Computed values

## Mg2Y3Ag (space group P4/mmm, No. 123), neutral vacant Ag site (Va_Ag), 24-atom supercell
GGA-PBEsol results
DOS within ~0.4 eV of EF: 1.049 states/eV per atom

## PdAu9Ag2 (space group P4/mmm, No. 123), Zn substitutional on Au (Zn_Au) (site 3 of 4), 1 in every 36 substituted
PET-MAD-S 1.6 (machine-learned potential) results
substitutional energy: -0.38 eV

## La2Cu2O5 (space group Cm), F substituting for O (5-fold site), 1 in 20
SevenNet-0 (machine-learned potential) results
substitutional energy: -1.43 eV

## Zr4Au3In (space group P4/mmm, No. 123), neutral vacant Au site (Va_Au) (site 2 of 3), 32-atom simulation cell, with respect to the elemental phases
MS-B86bl results
remark: doubtful: it includes the strain energy of another functional's geometry
defect formation energy: 2.85 eV

## ScHfAg (001) (space group Pnma, No. 62), 12.1 Å thick
r²SCAN+D3(BJ)-ATM results
γ_surf: 2.36 J/m²

## Mg3Y2Cu2 (space group Cmmm)
GGA-PBEsol results
DOS within ~0.4 eV of EF: 0.675 states/eV per atom

## SrBi2O6 (space group P-31m, No. 162), Ru substitutional on Bi (Ru_Bi), 6.25% Ru doping
DD-RSH-CAM results
calculated max. energy gap near EF: 4.053 eV
calculated E_LUMO − E_HOMO: 4.053 eV
total spin moment ms of the cell: 3 μB
highest spin magnetic moment among all atomic sites: 2.013 μB
experiment: undoped SrBi2O6 (PbSb2O6 type, P-31m): band gap 1.93 eV

## MgLaSn (100) (space group P4/nmm, No. 129), 13.8 Å thick
r²SCAN+SOC results
work function Φ: 3.41 eV